DFT results

Within EAM (force field), Fe3CoNi8 (Pmmm) is found to have a volume per atom of 11.1 Å³ per atom.